mBJ predicts that Ru2TiGe (Fm-3m) has a calculated TB-mBJ bandgap of 0.20 eV.